Calculations on HfTi2O6 in C2/m with r2SCAN shifted to the HSE06 gap yield an energy at which direct absorption first reaches 1 per micrometre of 4.89 eV, a computed offset of the absorption onset above the band gap of 0.20 eV, an energy at which direct absorption first reaches 10 per micrometre of 5.12 eV, an α at 589 nm (direct transitions only) of 0.00 per μm and a theoretical maximum power conversion efficiency of a 0.5 μm thick solar cell from direct absorption of 0.0 %.
With r2SCAN+rVV10, we obtain for Y8Ge3BiTe4 in R-3m an electric field gradient V_zz at Ge of 1.07 ×10²¹ V/m², a germanium electric field gradient (EFG) asymmetry parameter of 0.00, a Ge quadrupolar coupling constant C_Q (absolute value) of 5.09 MHz, a highest Ge NQR frequency of 0.848 MHz, an electric field gradient V_zz at Bi of 3.60 ×10²¹ V/m² and a bismuth electric field gradient (EFG) asymmetry parameter of 0.00.
With hybrid DFT (HSE06), we obtain for Ag2RuO2F4 in C2/m a computed electronic band gap of 1.97 eV.
Calculations on Mg8Ag6In in R-3 with DFT (r2SCAN) yield a minimum Mg–Ag interatomic distance of 2.78 Å and a minimum Ag–In interatomic distance of 2.84 Å.
Calculations on Ca4Au3 in R-3m with DFT (r2SCAN) yield a (ρλ)_max (worst transport axis) of 19.9 ×10⁻¹⁶ Ω m².
With r2SCAN+U shifted to the HSE06 gap, we obtain for CaCo3O(PO4)3 in P21/m a refractive index n (λ → ∞) of 1.97, a high-frequency dielectric constant of 3.86, a 589 nm refractive index of 2.14, a static electronic birefringence of 0.119, a refractive-index anisotropy at 589 nm of 0.207 and an energy at which direct absorption first reaches 1 per micrometre of 2.38 eV.
With r2SCAN+U, we obtain for Mg14FeVO16 in Pmmm an average QTAIM atomic volume of Mg of 4.5 Å³, an average QTAIM atomic volume of Fe of 8.8 Å³, an average QTAIM atomic volume of V of 9.3 Å³ and an average QTAIM atomic volume of O of 13.8 Å³.
Calculations on Pd3CuAg2 in Cmmm with DFT (r2SCAN) yield a volume-specific absorption cross-section σ_abs/V of a small sphere in H₂O (400–700 nm) of 22 μm²/μm³ and a volume-specific absorption cross-section σ_abs/V of a small sphere in H₂O (700–1350 nm) of 5.6 μm²/μm³.
Calculations on RhIr2Te6 in C2/m with DFT (r2SCAN) yield an imaginary part of the interband dielectric function at 0.5 eV of 18, an imaginary part of the interband dielectric function at 0.75 eV of 14, an imaginary part of the interband dielectric function at 1 eV of 19, an imaginary part of the interband dielectric function at 1.25 eV of 17, an imaginary part of the interband dielectric function at 1.5 eV of 14 and an imaginary part of the interband dielectric function at 2 eV of 18.
With DFT (r2SCAN), we obtain for La3Co4Zn2 in C2/m an electric field gradient V_zz at Zn of 7.34 ×10²¹ V/m², a zinc electric field gradient (EFG) asymmetry parameter of 0.52, a Zn quadrupolar coupling constant C_Q (absolute value) of 21.7 MHz and a highest Zn NQR frequency of 6.20 MHz.
Calculations on FeRh4AgGa2 in P4/mmm with DFT (r2SCAN) yield a net magnetization of 0.60 μ_B/atom.
With r2SCAN+rVV10, we obtain for C20H20Br2CuN4O4 in P-1 a C 2p orbital occupancy per atom of 2.7, a band center ε_2p − E_VBM of occupied C states of -5.81 eV, an O 2p orbital occupancy per atom of 4.7, a band center ε_2p − E_VBM of occupied O states of -3.88 eV, a Br 4p orbital occupancy per atom of 5.6 and a band center ε_4p − E_VBM of occupied Br states of -1.38 eV.
Calculations on Na2TlPuCl8 in P2/m with r2SCAN+U yield a convex hull distance ΔE_hull of 30 meV per atom and a density ρ of 3.86 g/cc.
With r2SCAN+U+rVV10, we obtain for NiO2 in P63mc an electron effective mass m* of 0.89 m₀.
With r2SCAN+rVV10, we obtain for LiScTeSe in P3m1 an average QTAIM atomic volume of Li of 4.0 Å³, an average QTAIM atomic volume of Sc of 11.3 Å³, an average QTAIM atomic volume of Te of 45.7 Å³ and an average QTAIM atomic volume of Se of 39.8 Å³.
Calculations on MoRuP2 in P63/mmc with DFT (r2SCAN) yield a DOS at the Fermi level of 0.40 per eV per atom.
Calculations on Fe3V(PO4)6 in R3 with r2SCAN+U yield a DOS at the Fermi level of 0.27 per eV per atom.
With DFT (r2SCAN), we obtain for SrPdUO6 in P-31c an electron effective mass m* of 7.70 m₀.
Calculations on C12H16Br2N2Na2O7S2 in C2 with r2SCAN with spin–orbit coupling yield a r2SCAN E_g w/ SOC of 3.52 eV.
Calculations on LaBr3 in Cmcm with r2SCAN+rVV10 yield a minimum La–Br interatomic distance of 2.98 Å.
With r2SCAN+U+rVV10, we obtain for Cr(NH3)4ICl2 in C2/m a N quadrupolar coupling constant C_Q (absolute value) of 2.36 MHz, a highest N NQR frequency of 1.82 MHz, an electric field gradient V_zz at I of -9.30 ×10²¹ V/m², an iodine electric field gradient (EFG) asymmetry parameter of 0.31, an I quadrupolar coupling constant C_Q (absolute value) of 155 MHz and a highest I NQR frequency of 45.6 MHz.
Calculations on NiPtCuIn in F-43m with DFT (r2SCAN) yield an average QTAIM atomic volume of Ni of 11.6 Å³, an average QTAIM atomic volume of Pt of 19.1 Å³, an average QTAIM atomic volume of Cu of 11.3 Å³ and an average QTAIM atomic volume of In of 14.5 Å³.
With r2SCAN with spin–orbit coupling, we obtain for BaPtGeO6 in P312 (remark: may be wrong, to judge by measurements) a Pt orbital magnetic moment (spin quantization axis along c) of 0.085 μB, an O orbital magnetic moment (spin quantization axis along c) of 0.015 μB, an orbital moment μ_L of Pt with magnetisation parallel to [1 −1 0] of 0.116 μB and an orbital moment μ_L of O with magnetisation parallel to [1 −1 0] of 0.015 μB.
Calculations on La3Ni7B2 in R-3m with DFT (r2SCAN) yield an average La Bader charge of 1.18 e, an average Ni Bader charge of -0.40 e and an average B Bader charge of -0.37 e.
Calculations on Ni12IrPt3 in P4/mmm with DFT (r2SCAN) yield a DOS(E_F) (with SOC) of 1.27 per eV per atom and a cohesive energy E_c including the spin-orbit interaction of 4.85 eV/atom.
With r2SCAN+rVV10, we obtain for C6H5IN2O2 in P-1 an n-type DOS effective mass of 7.3 m₀, a conduction-band effective DOS at 300 K of 5e+20 per cm³, a gap to the next-higher conduction band of 0.13 eV, a hole effective mass of 7.3 m₀, a hole DOS effective mass of 8.6 m₀ and an effective DOS N_v (T = 300 K) of 6.3e+20 per cm³.
Calculations on NiPtF6 in R-3 with r2SCAN+U yield a valence-band hole effective mass within the ab plane of 4.9 m₀ and a hole mass parallel to the c-axis of 3.3 m₀.
Calculations on C10H12I4N2Pb in P21/c with r2SCAN+rVV10 yield a minimum N–H interatomic distance of 1.03 Å, a minimum H–C interatomic distance of 1.08 Å, a shortest C–C bond length of 1.37 Å, a minimum H–I interatomic distance of 2.44 Å and a minimum Pb–I interatomic distance of 3.19 Å.
Calculations on KMgZnBr5 in C2/c with r2SCAN+rVV10 yield an n-type DOS effective mass of 0.34 m₀, a conduction-band effective DOS at 300 K of 5e+18 per cm³, a gap to the next-higher conduction band of 0.70 eV, a hole effective mass of 2.5 m₀, a hole DOS effective mass of 4.1 m₀ and an effective DOS N_v (T = 300 K) of 2.1e+20 per cm³.
Calculations on SrHg2Sn2 in C2/m with DFT (r2SCAN) yield a Hg 5d orbital occupancy per atom of 9.9, an E_F-referenced center of mass of the occupied Hg 5d partial DOS of -7.77 eV, a Sn 5s orbital occupancy per atom of 1.7, an E_F-referenced center of mass of the occupied Sn 5s partial DOS of -7.51 eV, a Sn 5p orbital occupancy per atom of 3.5 and an E_F-referenced center of mass of the occupied Sn 5p partial DOS of -2.67 eV.
With r2SCAN+rVV10, we obtain for Ta2VTe6 in C2/m an elastic constant C46 of 13.0 GPa.
With r2SCAN+rVV10, we obtain for CuVP2S6 in P1 a Cu 3d orbital occupancy per atom of 9.7, a band center ε_3d − E_VBM of occupied Cu states of -1.72 eV, a V 3d orbital occupancy per atom of 3.6, a band center ε_3d − E_VBM of occupied V states of -1.71 eV, a P 3p orbital occupancy per atom of 2.9 and a S 3p orbital occupancy per atom of 4.6.